{"compound": "ordered In₀.₅Ga₀.₅P", "space_group": "R-3m", "system": "germanium-on-phosphorus substitution, 1 in 14", "method": "SevenNet-l3i5 (machine-learned potential)", "energy of substitution [eV]": -1.09}
{"compound": "CoNi₃Al₄", "space_group": "P4/mmm", "system": "gold-on-cobalt substitution, 1 in 4", "method": "DFT-PBEsol", "energy of substitution [eV]": 0.99}